{"compound": "Cu3SiO4", "space_group": "I-42m", "method": "r2SCAN, with a whole hole", "O K-edge XANES first-peak cross section (full core hole) [Mb]": 0.935, "position of the first O K-edge XANES peak (full core hole) [eV]": 536.4, "O K-edge energy at the first inflection point (full core hole) [eV]": 530.1, "photon energy of the most intense O 1s NEXAFS resonance with a full core hole [eV]": 538.6}